Relaxed structures from a DFT study of these cases:
- O on C's site with added H near the interface of nitrided SiO2 on the polar faces of 4H-SiC
- O on C's site near the interface of nitrided SiO2 on the polar faces of 4H-SiC

They can include metastable forms and reference structures, such as a clean host or a free molecule. Learned potentials proposed many of the starting structures, and made any amorphous part.

A periodic cell (C82H4N13O63Si122, charge +2, net moment 1 μB), relaxed in r2SCAN:
284
Lattice="11.0972 0 0 -0.4268 11.089 0 -0.4669 -0.38 26.8402" pbc="T T T"
C 7.984 0.717 0.533
C 2.026 2.077 0.703
C 6.339 6.529 0.745
C 3.28 7.297 0.676
C 0.215 7.957 0.672
C 10.128 2.956 0.783
N 5.008 1.394 0.914
C 1.216 5.076 0.852
N 8.385 8.804 0.894
N 5.412 9.582 0.856
N 2.454 10.27 0.938
N 10.546 10.987 0.894
N 7.094 3.623 0.968
N 4.193 4.304 0.965
N 9.249 5.841 1.008
Si 7.109 10.029 1.239
Si 1.578 0.346 1.338
Si 9.721 1.154 1.282
Si 6.684 1.916 1.336
Si 3.758 2.607 1.335
Si 5.033 7.878 1.269
Si 1.996 8.584 1.329
Si 10.053 9.313 1.289
Si 4.149 10.776 1.338
Si 0.763 3.35 1.4
Si 8.776 4.148 1.417
Si 5.842 4.791 1.425
Si 2.943 5.525 1.418
Si 8.055 7.095 1.4
Si -0.158 6.26 1.457
C 1.583 0.402 3.243
C 9.677 1.145 3.191
C 6.712 1.869 3.237
C 3.721 2.616 3.239
C 4.993 7.787 3.189
C 1.993 8.517 3.231
C 10.135 9.257 3.216
C 7.131 10.041 3.181
C 4.153 10.742 3.228
C 0.745 3.36 3.272
C 8.831 4.101 3.292
C 5.858 4.846 3.295
C 2.881 5.581 3.291
C -0.119 6.307 3.312
C 7.982 7.073 3.278
Si 3.314 0.892 3.838
Si 0.282 1.638 3.831
Si 8.835 10.504 3.837
Si 6.279 0.154 3.87
Si 8.407 2.366 3.88
Si 5.435 3.108 3.883
Si 2.454 3.844 3.896
Si 10.543 4.581 3.907
Si 7.559 5.342 3.913
Si 4.584 6.076 3.897
Si 1.59 6.802 3.904
Si 9.693 7.556 3.903
Si 6.701 8.313 3.855
Si 3.715 9.024 3.857
Si 0.725 9.768 3.872
C 3.343 0.901 5.727
C 0.266 1.656 5.719
C 6.272 0.143 5.784
C 8.418 2.354 5.784
C 5.452 3.112 5.776
C 2.448 3.845 5.789
C 10.542 4.595 5.789
C 7.565 5.336 5.798
C 4.581 6.073 5.79
C 1.585 6.814 5.8
C 9.694 7.561 5.794
C 6.694 8.29 5.769
C 3.711 9.014 5.771
C 0.74 9.798 5.821
C 8.834 10.49 5.752
Si 1.613 0.497 6.191
Si 9.694 1.111 6.385
Si 6.712 1.864 6.411
Si 3.758 2.63 6.385
Si 0.725 3.374 6.383
Si 8.835 4.09 6.402
Si 5.862 4.838 6.415
Si 2.878 5.576 6.411
Si -0.13 6.321 6.408
Si 7.982 7.058 6.416
Si 4.996 7.789 6.417
Si 2.017 8.528 6.436
Si 10.11 9.279 6.425
Si 7.124 10.003 6.404
Si 4.136 10.732 6.404
H 1.851 1.441 7.474
C 9.758 1.076 8.278
C 6.715 1.849 8.305
C 3.787 2.635 8.275
C 0.712 3.386 8.277
C 8.827 4.075 8.278
C 5.859 4.828 8.307
C 2.879 5.553 8.294
C -0.146 6.308 8.288
C 7.972 7.033 8.311
C 4.986 7.777 8.313
C 2.002 8.466 8.337
C 10.084 9.224 8.321
C 7.109 9.993 8.304
C 4.06 10.735 8.315
O 1.467 -0.088 8.64
Si 2.078 2.244 8.831
Si 8 0.616 8.943
Si 4.998 1.359 8.95
Si 10.096 2.831 8.878
Si 7.132 3.586 8.94
Si 1.158 5.12 8.9
Si 9.261 5.792 8.941
Si 4.169 4.347 8.953
Si 6.273 6.544 8.951
Si 3.293 7.252 8.969
Si 0.275 7.996 8.972
Si 8.381 8.746 8.954
Si 5.396 9.494 8.956
Si 10.494 10.875 9.032
Si 2.424 10.115 9.054
C 2.03 2.033 10.683
C 10.075 2.82 10.723
C 7.983 0.621 10.839
C 4.987 1.348 10.839
C 7.132 3.586 10.833
C 1.159 5.097 10.758
C 9.265 5.788 10.842
C 6.268 6.533 10.846
C 8.402 8.763 10.847
C -0.14 -0.122 10.89
C 4.143 4.315 10.857
C 3.276 7.251 10.876
C 0.271 8.004 10.88
C 5.406 9.474 10.855
C 2.43 10.195 10.916
Si 0.719 3.32 11.148
Si 1.578 0.37 11.517
Si 9.69 1.136 11.473
Si 6.693 1.864 11.457
Si 3.699 2.583 11.458
Si 8.855 4.054 11.454
Si 5.859 4.811 11.495
Si 2.839 5.525 11.51
Si -0.131 6.261 11.514
Si 7.979 7.032 11.46
Si 4.98 7.739 11.514
Si 1.977 8.463 11.531
Si 10.099 9.252 11.523
Si 7.11 9.987 11.477
Si 4.143 10.712 11.499
C 0.744 3.298 12.873
C 6.68 1.87 13.322
C 7.994 7.042 13.319
C 9.718 1.158 13.36
C 3.682 2.591 13.364
C 8.9 4.033 13.367
C 5.902 4.817 13.402
C 2.823 5.484 13.441
C 4.966 7.709 13.429
C 1.965 8.46 13.4
C 10.105 9.292 13.416
C 7.105 9.995 13.359
C 4.138 10.697 13.377
C 1.589 0.398 13.496
C -0.13 6.231 13.459
Si 0.353 1.821 13.916
Si 2.21 3.718 13.904
Si -0.373 4.362 13.912
Si 7.66 5.316 13.95
Si 6.251 0.15 13.98
Si 3.329 0.874 14.027
Si 8.397 2.348 13.955
Si 5.415 3.116 14.008
Si 9.669 7.564 13.993
Si 6.694 8.25 13.999
Si 3.68 8.968 13.96
Si 8.795 10.54 13.979
Si 4.548 5.95 14.078
Si 1.562 6.713 14.119
Si 0.712 9.723 14.103
C 0.734 3.281 15.2
H 6.703 8.245 15.478
O 3.629 0.965 15.645
O 8.38 2.186 15.588
O 7.955 5.433 15.557
O 3.484 8.932 15.578
O 8.542 10.732 15.606
N 6.294 0.407 15.713
O 4.551 5.676 15.71
N 9.498 7.76 15.695
N 5.362 3.099 15.76
N 0.733 9.413 15.84
N 1.635 6.78 15.885
Si 7.915 0.75 16.23
Si 5.047 1.462 16.32
H 0.715 3.259 16.288
Si 2.134 8.424 16.329
Si 8.987 6.299 16.463
O 10.365 5.427 16.708
Si -0.63 8.763 16.73
Si 5.007 4.493 16.758
Si 0.612 6.238 17.207
O 6.122 5.166 17.729
O 0.031 7.67 17.741
O 7.909 0.87 17.802
O 3.901 3.928 17.837
O 8.224 6.753 17.778
O 2.596 8.405 17.849
O 9.749 9.681 17.845
O 4.898 1.52 17.93
O 1.164 5.642 18.626
Si 6.869 6.343 18.552
O 5.955 7.673 18.702
O 0.279 0.639 18.835
Si 3.985 2.594 18.775
O 2.508 1.986 18.982
Si 10.005 10.464 19.237
Si 7.616 0.381 19.311
O 6.021 10.338 19.343
Si 2.47 8.848 19.387
O 2.074 10.415 19.38
Si 1.718 0.732 19.582
O 8.999 -0.25 19.811
Si 5.535 8.832 19.759
O 7.43 5.809 19.962
Si 0.684 6.368 20.043
O 3.947 8.769 20.021
O 10.144 6.213 20.127
O 1.43 7.828 20.111
O 7.409 1.734 20.163
O 4.625 2.829 20.228
O -0.38 9.793 20.568
Si 8.807 5.523 20.768
O 8.929 3.897 20.884
O 1.413 0.851 21.183
O 6.234 8.439 21.156
Si 7.921 2.714 21.36
O 1.199 5.638 21.4
Si 5.128 2.627 21.747
Si 0.204 10.658 21.835
O 6.55 3.386 21.927
O 5.418 1.077 22.149
O 8.585 6.152 22.234
O 7.572 10.443 22.169
O 8.661 1.843 22.515
Si 6.595 9.212 22.511
O 10.521 0.026 22.783
O 3.986 3.138 22.759
O 1.258 9.891 22.805
Si 8.97 0.329 23.002
Si 1.305 5.786 22.997
O 5.29 9.808 23.253
O 2.367 6.926 23.439
Si 5.266 0.241 23.524
Si 7.734 6.633 23.495
O 7.333 8.183 23.472
O 1.831 4.386 23.581
O 6.403 5.721 23.671
O -0.082 6.155 23.736
O 3.708 0.231 23.88
Si 3.192 3.673 24.044
Si 2.027 10.36 24.156
O 8.627 0.021 24.577
O 4.592 7.328 24.736
O 6.13 0.876 24.768
O 4.204 4.691 24.799
Si 5.303 5.87 24.828
O 8.64 6.561 24.82
Si 2.996 7.54 24.78
O 2.56 9.065 24.949
O 1.495 0.135 25.129
O 2.659 2.54 25.077
Si 10.129 6.067 25.078
O -0.055 2.176 25.196
O 8.259 2.387 25.343
Si 7.593 0.881 25.488
O 9.984 4.49 25.462
Si 1.422 1.663 25.658
Si 9.729 2.927 25.796
O 2.518 6.713 26.124
O -0.278 7.173 26.117
O 6.145 5.873 26.211
H 0.797 4.708 26.602

A periodic cell (C82H4N13O63Si122, net moment 1 μB), relaxed in r2SCAN:
284
Lattice="11.0972 0 0 -0.4268 11.089 0 -0.4669 -0.38 26.8402" pbc="T T T"
C 7.99 0.704 0.545
C 2.032 2.062 0.71
C 3.295 7.29 0.688
C 0.215 7.952 0.683
C 10.134 2.943 0.793
C 6.346 6.517 0.755
N 5.01 1.38 0.924
C 1.222 5.065 0.855
N 8.379 8.789 0.887
N 5.411 9.569 0.87
N 2.457 10.253 0.939
N 10.549 10.973 0.896
N 7.1 3.61 0.971
N 4.199 4.285 0.973
N 9.257 5.827 1.005
Si 9.733 1.138 1.306
Si 5.034 7.855 1.28
Si 2.004 8.552 1.323
Si 10.051 9.291 1.294
Si 7.11 10.01 1.257
Si 1.583 0.327 1.358
Si 6.686 1.905 1.352
Si 3.762 2.589 1.363
Si 0.77 3.34 1.415
Si 8.783 4.139 1.43
Si 5.848 4.778 1.436
Si 2.951 5.518 1.423
Si 8.055 7.078 1.404
Si 4.144 10.762 1.364
Si -0.152 6.254 1.464
C 1.581 0.38 3.247
C 9.688 1.138 3.21
C 6.715 1.859 3.242
C 5.003 7.775 3.198
C 2.006 8.495 3.215
C 10.132 9.239 3.208
C 7.138 10.032 3.188
C 3.717 2.591 3.261
C 0.754 3.345 3.278
C 8.838 4.091 3.297
C 5.862 4.829 3.302
C 2.89 5.567 3.292
C -0.112 6.291 3.316
C 7.986 7.058 3.279
C 4.147 10.737 3.253
Si 8.848 10.49 3.85
Si 6.284 0.143 3.879
Si 3.286 0.87 3.9
Si 0.305 1.619 3.867
Si 8.411 2.357 3.89
Si 5.431 3.09 3.898
Si 2.46 3.833 3.908
Si 10.554 4.565 3.92
Si 7.563 5.33 3.922
Si 4.59 6.065 3.904
Si 1.599 6.789 3.904
Si 9.696 7.539 3.907
Si 6.708 8.3 3.861
Si 3.719 9.007 3.859
Si 0.734 9.731 3.856
C 0.292 1.645 5.746
C 0.743 9.702 5.743
C 6.282 0.141 5.782
C 3.262 0.865 5.805
C 8.411 2.356 5.781
C 5.432 3.092 5.787
C 2.453 3.839 5.794
C 10.554 4.575 5.803
C 7.561 5.324 5.803
C 4.587 6.065 5.793
C 1.595 6.79 5.799
C 9.691 7.535 5.794
C 6.703 8.284 5.772
C 3.722 9.004 5.771
C 8.849 10.484 5.76
Si 1.499 0.348 6.378
Si 9.69 1.117 6.4
Si 6.709 1.863 6.415
Si 3.727 2.601 6.408
Si 0.741 3.34 6.392
Si 8.838 4.084 6.407
Si 5.857 4.824 6.419
Si 2.882 5.566 6.411
Si -0.124 6.307 6.41
Si 7.983 7.048 6.42
Si 5.003 7.786 6.415
Si 2.019 8.514 6.405
Si 10.126 9.256 6.42
Si 7.139 10 6.41
Si 4.146 10.731 6.41
H 0.351 0.02 7.412
O 2.166 0.519 8.258
C 9.614 1.127 8.282
C 6.697 1.874 8.307
C 3.767 2.647 8.294
C 0.753 3.283 8.28
C 8.838 4.09 8.283
C 5.858 4.828 8.31
C 2.878 5.576 8.294
C -0.122 6.3 8.291
C 7.972 7.031 8.315
C 4.994 7.778 8.312
C 1.996 8.566 8.313
C 10.081 9.2 8.319
C 7.138 9.988 8.306
C 4.201 10.72 8.314
Si 7.957 0.632 8.944
Si 5.013 1.38 8.94
Si 2.111 2.125 8.908
Si 10.088 2.821 8.875
Si 7.136 3.596 8.938
Si 4.163 4.354 8.95
Si 1.171 5.083 8.89
Si 9.269 5.804 8.935
Si 6.272 6.542 8.947
Si 3.286 7.298 8.956
Si 0.285 8.028 8.96
Si 8.398 8.749 8.951
Si 5.45 9.486 8.95
Si 2.533 10.237 8.975
Si 10.388 10.941 8.958
C 2.033 2.053 10.74
C 10.076 2.827 10.725
C 7.964 0.631 10.844
C 4.985 1.369 10.838
C 7.132 3.597 10.837
C 1.158 5.098 10.752
C 9.265 5.799 10.841
C 6.265 6.541 10.847
C 8.394 8.767 10.847
C -0.163 -0.113 10.871
C 4.14 4.329 10.861
C 3.269 7.274 10.864
C 0.269 8.019 10.868
C 5.405 9.482 10.854
C 2.412 10.24 10.854
Si 0.717 3.327 11.155
Si 8.859 4.061 11.446
Si 1.555 0.385 11.495
Si 9.681 1.137 11.459
Si 6.69 1.875 11.455
Si 3.7 2.598 11.471
Si 5.859 4.82 11.489
Si 2.837 5.54 11.494
Si -0.128 6.274 11.493
Si 7.979 7.04 11.451
Si 4.978 7.75 11.501
Si 1.972 8.495 11.491
Si 10.091 9.27 11.499
Si 7.11 9.996 11.47
Si 4.138 10.731 11.471
C 0.732 3.321 12.88
C 6.674 1.884 13.325
C 7.989 7.052 13.318
C 9.713 1.173 13.359
C 3.679 2.609 13.378
C 8.895 4.048 13.368
C 5.896 4.829 13.405
C 2.818 5.502 13.434
C 4.96 7.721 13.424
C 1.961 8.489 13.376
C 10.102 9.302 13.408
C 7.101 10.006 13.358
C 4.128 10.712 13.359
C 1.581 0.412 13.494
C -0.133 6.249 13.451
Si 0.349 1.835 13.909
Si 8.396 2.359 13.946
Si 2.206 3.734 13.898
Si -0.379 4.378 13.907
Si 7.655 5.327 13.941
Si 3.676 8.983 13.938
Si 6.247 0.159 13.96
Si 3.322 0.885 14.013
Si 5.413 3.126 14.002
Si 9.668 7.576 13.974
Si 6.69 8.26 13.986
Si 8.795 10.551 13.963
Si 4.544 5.962 14.065
Si 1.561 6.732 14.09
Si 0.707 9.741 14.082
C 0.732 3.298 15.203
H 6.698 8.25 15.468
O 3.626 0.967 15.64
O 8.372 2.194 15.587
O 7.947 5.445 15.557
O 3.48 8.947 15.562
O 8.542 10.737 15.6
N 6.288 0.407 15.705
O 4.543 5.681 15.708
N 9.498 7.769 15.687
N 5.362 3.103 15.763
N 0.729 9.429 15.832
N 1.63 6.799 15.87
Si 7.91 0.753 16.211
Si 5.044 1.463 16.305
H 0.716 3.275 16.292
Si 2.129 8.442 16.306
Si 8.983 6.313 16.448
Si 5.002 4.496 16.744
O 10.358 5.441 16.713
Si -0.628 8.774 16.713
Si 0.611 6.256 17.187
O 6.117 5.169 17.725
O 0.029 7.684 17.736
O 7.905 0.865 17.79
O 3.906 3.933 17.843
O 8.224 6.763 17.773
O 2.591 8.428 17.833
O 9.751 9.686 17.841
O 4.894 1.515 17.922
Si 6.871 6.343 18.538
O 1.164 5.655 18.612
O 5.955 7.671 18.702
O 0.281 0.645 18.832
Si 3.99 2.592 18.765
O 2.508 1.993 18.985
Si 10.007 10.468 19.229
Si 7.617 0.382 19.295
O 6.025 10.336 19.343
Si 2.467 8.854 19.372
O 2.077 10.423 19.391
Si 1.718 0.739 19.582
O 9.002 -0.24 19.805
Si 5.534 8.831 19.756
O 7.43 5.801 19.948
Si 0.682 6.372 20.03
O 3.945 8.769 20.009
O 10.141 6.211 20.118
O 1.429 7.834 20.101
O 7.407 1.733 20.152
O 4.63 2.812 20.224
O -0.38 9.801 20.565
Si 8.805 5.518 20.759
O 8.928 3.89 20.877
O 1.405 0.862 21.182
O 6.225 8.436 21.156
Si 7.919 2.707 21.354
O 1.193 5.645 21.39
Si 5.129 2.615 21.746
Si 0.204 10.664 21.835
O 6.549 3.382 21.918
O 5.435 1.07 22.153
O 8.577 6.145 22.221
O 7.586 10.423 22.163
O 8.655 1.83 22.505
Si 6.6 9.2 22.513
O 10.519 0.026 22.783
O 3.981 3.118 22.751
O 1.263 9.898 22.797
Si 8.966 0.319 23.006
Si 1.295 5.78 22.994
O 5.302 9.806 23.256
O 2.35 6.922 23.435
Si 5.277 0.237 23.534
Si 7.732 6.61 23.496
O 7.335 8.163 23.465
O 1.833 4.374 23.553
O 6.402 5.7 23.664
O -0.097 6.129 23.728
O 3.715 0.226 23.866
Si 3.186 3.661 24.038
Si 2.035 10.354 24.155
O 8.616 0.003 24.573
O 4.595 7.316 24.682
O 6.137 0.869 24.775
O 4.205 4.677 24.779
Si 5.301 5.859 24.826
O 8.639 6.533 24.812
Si 2.998 7.522 24.781
O 2.577 9.056 24.928
O 1.504 0.127 25.122
O 2.651 2.53 25.065
Si 10.13 6.05 25.091
O -0.052 2.156 25.203
O 8.271 2.365 25.343
Si 7.598 0.864 25.512
O 9.985 4.467 25.454
Si 1.425 1.65 25.676
Si 9.736 2.909 25.815
O 2.539 6.696 26.11
O -0.282 7.146 26.113
O 6.134 5.865 26.204
H 0.803 4.699 26.606

A periodic cell (C82H4N13O63Si122, charge -1), relaxed in r2SCAN:
284
Lattice="11.0972 0 0 -0.4268 11.089 0 -0.4669 -0.38 26.8402" pbc="T T T"
C 7.979 0.705 0.541
C 2.024 2.067 0.706
C 3.284 7.298 0.701
C 0.204 7.955 0.687
C 10.125 2.945 0.792
C 6.335 6.524 0.76
N 5.003 1.384 0.918
C 1.212 5.07 0.855
N 8.366 8.79 0.88
N 5.402 9.568 0.861
N 2.447 10.255 0.932
N 10.539 10.976 0.885
N 7.09 3.613 0.97
N 4.191 4.299 0.96
N 9.246 5.83 1.004
Si 9.723 1.138 1.306
Si 5.022 7.861 1.295
Si 1.989 8.56 1.341
Si 10.038 9.295 1.293
Si 7.097 10.01 1.261
Si 1.573 0.329 1.359
Si 6.677 1.907 1.358
Si 3.758 2.601 1.356
Si 0.762 3.344 1.419
Si 8.772 4.141 1.436
Si 5.838 4.785 1.439
Si 2.941 5.524 1.43
Si 8.044 7.082 1.409
Si 4.137 10.761 1.362
Si -0.162 6.258 1.469
C 1.577 0.388 3.238
C 9.675 1.135 3.198
C 6.709 1.859 3.246
C 3.716 2.609 3.24
C 4.986 7.783 3.206
C 1.983 8.508 3.234
C 10.113 9.245 3.196
C 7.122 10.033 3.188
C 4.142 10.737 3.24
C 0.744 3.348 3.277
C 8.828 4.09 3.299
C 5.854 4.838 3.301
C 2.879 5.574 3.293
C -0.124 6.296 3.314
C 7.974 7.062 3.279
Si 8.832 10.492 3.849
Si 6.269 0.142 3.894
Si 3.299 0.887 3.869
Si 0.291 1.617 3.867
Si 8.41 2.351 3.898
Si 5.43 3.097 3.899
Si 2.452 3.837 3.91
Si 10.545 4.569 3.921
Si 7.556 5.333 3.926
Si 4.579 6.071 3.913
Si 1.586 6.796 3.919
Si 9.685 7.546 3.907
Si 6.694 8.303 3.87
Si 3.699 9.018 3.88
Si 0.701 9.749 3.872
C 3.34 0.918 5.731
C 0.307 1.617 5.724
C 6.265 0.134 5.795
C 8.428 2.339 5.794
C 5.453 3.105 5.785
C 2.452 3.846 5.793
C 10.546 4.578 5.794
C 7.563 5.325 5.804
C 4.58 6.07 5.799
C 1.583 6.803 5.802
C 9.681 7.538 5.79
C 6.69 8.285 5.777
C 3.698 9.013 5.785
C 0.683 9.75 5.757
C 8.829 10.481 5.755
Si 1.667 0.397 6.348
Si 9.736 1.099 6.403
Si 6.718 1.852 6.423
Si 3.749 2.622 6.396
Si 0.734 3.341 6.398
Si 8.839 4.077 6.408
Si 5.86 4.832 6.423
Si 2.872 5.576 6.422
Si -0.131 6.311 6.411
Si 7.976 7.051 6.422
Si 4.984 7.795 6.428
Si 10.103 9.259 6.414
Si 7.123 10.004 6.414
Si 4.106 10.739 6.449
Si 1.987 8.546 6.456
H 2.127 10.415 7.304
O 1.558 1.085 7.877
C 9.803 1.056 8.295
C 6.732 1.848 8.314
C 3.79 2.646 8.284
C 0.724 3.451 8.293
C 8.835 4.068 8.282
C 5.868 4.83 8.313
C 2.892 5.553 8.303
C -0.157 6.311 8.289
C 7.975 7.033 8.316
C 4.992 7.783 8.322
C 1.99 8.393 8.347
C 10.098 9.211 8.304
C 7.124 9.991 8.31
C 4.097 10.737 8.359
Si 2.072 2.287 8.839
Si 8.046 0.613 8.934
Si 5.002 1.35 8.949
Si 10.123 2.823 8.868
Si 7.141 3.581 8.934
Si 4.176 4.346 8.947
Si 1.156 5.149 8.896
Si 9.263 5.79 8.932
Si 6.276 6.552 8.947
Si 8.404 8.76 8.943
Si 2.247 10.159 8.933
Si 3.294 7.257 8.97
Si 0.277 7.994 8.956
Si 5.394 9.513 8.961
Si -0.374 10.838 9.018
C 2.041 2.043 10.689
C 10.089 2.821 10.724
C 7.997 0.622 10.839
C 4.997 1.353 10.847
C 7.141 3.586 10.835
C 1.168 5.104 10.763
C 9.273 5.788 10.842
C 6.279 6.535 10.849
C 8.416 8.764 10.845
C -0.117 -0.121 10.905
C 4.152 4.319 10.862
C 3.289 7.254 10.882
C 0.278 8.006 10.876
C 5.42 9.473 10.864
C 2.434 10.196 10.906
Si 0.733 3.322 11.143
Si 6.705 1.858 11.444
Si 3.708 2.582 11.45
Si 8.869 4.05 11.439
Si 7.993 7.035 11.446
Si 1.601 0.361 11.496
Si 9.712 1.128 11.451
Si 5.87 4.811 11.482
Si 2.851 5.532 11.499
Si -0.12 6.268 11.498
Si 4.991 7.743 11.503
Si 1.991 8.482 11.503
Si 10.116 9.26 11.503
Si 7.125 9.988 11.462
Si 4.135 10.705 11.47
C 0.751 3.308 12.872
C 6.691 1.872 13.321
C 8.003 7.045 13.317
C 9.73 1.164 13.356
C 3.69 2.595 13.37
C 8.908 4.038 13.365
C 5.909 4.82 13.403
C 2.832 5.489 13.444
C 4.975 7.713 13.432
C 1.97 8.465 13.399
C 10.115 9.294 13.416
C 7.118 9.999 13.358
C 4.146 10.701 13.373
C 1.6 0.407 13.51
C -0.124 6.237 13.459
Si 0.367 1.824 13.905
Si 8.412 2.349 13.938
Si 2.221 3.722 13.894
Si -0.364 4.366 13.898
Si 7.668 5.317 13.934
Si 3.689 8.973 13.945
Si 6.26 0.148 13.958
Si 3.339 0.874 14.017
Si 5.426 3.115 13.988
Si 9.681 7.566 13.975
Si 6.705 8.254 13.984
Si 8.811 10.544 13.962
Si 4.558 5.955 14.062
Si 1.571 6.717 14.097
Si 0.724 9.732 14.085
C 0.741 3.291 15.197
H 6.721 8.246 15.467
O 3.642 0.965 15.648
O 8.389 2.191 15.583
O 7.956 5.434 15.556
O 3.496 8.93 15.575
O 8.559 10.732 15.603
N 6.307 0.403 15.709
O 4.562 5.681 15.71
N 9.512 7.756 15.692
N 5.375 3.097 15.757
N 0.741 9.419 15.843
N 1.635 6.781 15.885
Si 7.928 0.751 16.204
Si 5.062 1.458 16.301
H 0.721 3.271 16.286
Si 2.138 8.426 16.305
Si 8.99 6.302 16.447
Si 5.013 4.488 16.734
O 10.36 5.428 16.733
Si -0.617 8.761 16.715
Si 0.614 6.246 17.195
O 6.121 5.156 17.732
O 0.032 7.673 17.75
O 7.925 0.867 17.787
O 3.91 3.928 17.834
O 8.226 6.755 17.771
O 2.595 8.412 17.838
O 9.754 9.673 17.845
O 4.913 1.516 17.923
Si 6.872 6.337 18.532
O 1.164 5.648 18.627
O 5.955 7.667 18.697
O 0.283 0.639 18.827
Si 3.996 2.588 18.754
O 2.515 1.984 18.973
Si 10.008 10.463 19.224
Si 7.623 0.383 19.286
O 6.032 10.334 19.333
Si 2.471 8.848 19.371
O 2.079 10.417 19.39
Si 1.721 0.734 19.573
Si 5.538 8.83 19.746
O 9.006 -0.24 19.806
O 7.427 5.806 19.95
Si 0.68 6.375 20.034
O 3.95 8.772 20.009
O 7.407 1.732 20.147
O 10.137 6.217 20.126
O 1.434 7.833 20.11
O 4.622 2.815 20.22
O -0.379 9.801 20.565
Si 8.8 5.521 20.76
O 8.924 3.892 20.874
O 6.233 8.439 21.147
O 1.406 0.864 21.173
Si 7.914 2.708 21.349
O 1.185 5.648 21.398
Si 5.122 2.619 21.741
Si 0.202 10.67 21.831
O 6.543 3.385 21.91
O 5.43 1.074 22.146
O 8.568 6.141 22.225
O 7.586 10.425 22.163
O 8.648 1.833 22.502
Si 6.598 9.203 22.507
O 3.977 3.123 22.748
O 10.516 0.036 22.775
O 1.259 9.904 22.794
Si 8.962 0.324 23.008
Si 1.283 5.784 23.002
O 5.296 9.809 23.24
O 2.331 6.93 23.444
Si 5.273 0.24 23.527
Si 7.724 6.611 23.5
O 7.328 8.164 23.46
O 1.826 4.377 23.551
O 6.394 5.702 23.666
O -0.111 6.127 23.73
O 3.711 0.233 23.856
Si 3.179 3.663 24.038
Si 2.031 10.363 24.153
O 8.612 0.005 24.572
O 4.583 7.32 24.665
O 6.136 0.868 24.764
O 4.196 4.682 24.774
Si 5.29 5.867 24.828
O 8.63 6.54 24.814
Si 2.988 7.53 24.787
O 2.576 9.067 24.922
O 1.496 0.137 25.111
O 2.644 2.531 25.058
Si 10.12 6.052 25.1
O -0.061 2.163 25.198
O 8.264 2.364 25.338
O 9.97 4.468 25.45
Si 7.592 0.864 25.517
Si 1.415 1.656 25.679
Si 9.726 2.911 25.82
O 2.534 6.712 26.118
O -0.287 7.149 26.113
O 6.118 5.882 26.204
H 0.795 4.704 26.606
